| crystal | space group | system | theory | remark | result |
|---|---|---|---|---|---|
| BaCuO2 | P6/mmm | - | r2SCAN+U | - | formation energy -1.63 eV per atom |
| Ti4VNi2Cu intermetallic | P4/mmm, tetragonal | - | r2SCAN | - | volume 14.1 Å³ per atom |
| CaMnSiO4F | P-1 | - | r2SCAN | - | density 3.62 g/cm³; cohesive energy 5.76 eV/atom |
| Mg2SiO4(130) surface | Cmc21, orthorhombic | - | r2SCAN | - | ionization potential 5.56 eV |
| rubidium niobium oxide (RbNbO3) | P4mm, tetragonal | - | G0W0@r2SCAN | - | calculated excess of the least direct gap over the band gap by G0W0, before the exciton 1.03 eV |
| NiO2H | Cm, monoclinic | - | r2SCAN+U | - | net magnetic moment 0.25 μB per atom |
| calcium cobalt nitride (Ca4CoN4) | I4/m, tetragonal | - | r2SCAN | - | volume 14.8 Å³ per atom |
| Cu2PdGeO5 | P2/m | - | r2SCAN | the magnetic order is undecided | largest atomic moment 0.57 μB; magnetisation 0.01 T; size of the spin polarisation at Fermi level 75 %; lead of parallel spins over the best other order -1 meV per magnetic atom |
| BaClF5 | I4/mcm, tetragonal | - | r2SCAN | - | formation energy -2.13 eV per atom |
| Fe2BaGeSe6 | P4212, tetragonal | - | r2SCAN+rVV10 | - | largest atomic moment 3.47 μB; magnetisation 0.00 T; lead of parallel spins over the best other order -442 meV per magnetic atom |
| titanium tin oxide (Ti2SnO5) | P21/m, monoclinic | - | r2SCAN+rVV10 | - | formation energy -2.87 eV per atom |
| barium tungsten indium phosphide (Ba3WInP4) | I4/mcm, tetragonal | - | r2SCAN | - | volume 28.9 Å³ per atom |
| PaNiAg4 | P4/nmm | - | r2SCAN | - | volume 17.7 Å³ per atom |
| CuPd2F6 | Pbca | - | r2SCAN | - | formation energy -1.54 eV per atom |
| Hf2TeO6 | P-1 | - | r2SCAN+rVV10 | - | volume 12.3 Å³ per atom |
| Cr2Te2S | Pbcn | - | r2SCAN+rVV10 | - | formation energy -0.60 eV per atom |
| Zr9C8Sb2 | R-3m | (0001) surface | r2SCAN | - | surface energy 0.05 J/m² |
| MoFe2Ru3 | R-3m | - | r2SCAN | - | density 10.47 g/cm³; energy above competing phases 100 meV/atom; cohesive energy 5.58 eV/atom; states at Fermi level 0.64 per eV per atom |
| rubidium calcium scandium telluride (Rb2CaSc2Te5) | R3m, rhombohedral | - | HSE06 | - | calculated least direct gap 1.36 eV; calculated band gap with spin-orbit coupling 0.69 eV |
| LiInSnP2S | Pca21 | gap: HSE06, wavelength: 589, thickness: 500 | r2SCAN with independent particles and HSE06's gap, where absorption reaches 1 per μm | - | photon energy at which absorption reaches 1 per μm 2.28 eV |
| Rh2Si3S3 | R-3, rhombohedral | - | r2SCAN | - | net magnetic moment 0.00 μB per atom |
| NaTiHg intermetallic | P21/m, monoclinic | - | r2SCAN | - | largest atomic moment 0.85 μB; magnetisation 0.00 T; size of the spin polarisation at Fermi level 0.00 %; lead of parallel spins over the best other order -26 meV per magnetic atom |
| copper zinc oxide (CuZn2O3) | P2/m, monoclinic | - | r2SCAN | the magnetic order is undecided | largest atomic moment 0.63 μB; magnetisation 0.00 T; lead of parallel spins over the best other order 0.0 meV per magnetic atom |
| strontium platinum hydride (SrPtH3) | Pm-3m, cubic | (100) facet | r2SCAN | perhaps lowered by a distortion | surface energy 0.59 J/m² |
| vanadium molybdenum germanide (V8MoGe) | P2/m, monoclinic | (100) facet | r2SCAN | - | surface energy 2.35 J/m² |
| IrAlMgNaO6 | R3, rhombohedral | - | r2SCAN+rVV10 | the magnetic order is undecided | largest atomic moment 1.08 μB; magnetisation 0.00 T |
| zinc gallium oxide (Zn2Ga2O5) | P21, monoclinic | - | r2SCAN | - | net magnetic moment 0.00 μB per atom |
| In2BaTe2Se2 | Cccm, orthorhombic | - | r2SCAN+rVV10 | - | formation energy -1.09 eV per atom |
| iron nickel platinum silicide (Fe4Ni3PtSi16) | P4/mmm, tetragonal | - | r2SCAN | - | formation energy -0.29 eV per atom |
| technetium manganese carbide (Tc3Mn2C) | P4132, cubic | - | r2SCAN | - | density 9.20 g/cm³; energy above competing phases -30 meV/atom; cohesive energy 5.56 eV/atom; states at Fermi level 0.67 per eV per atom |
| B2 MnV(111) surface | - | - | r2SCAN | - | surface energy 2.60 J/m² |
| Rb2PbSn intermetallic | C2/c, monoclinic | (11-1) facet | r2SCAN+rVV10 | - | surface energy 0.24 J/m² |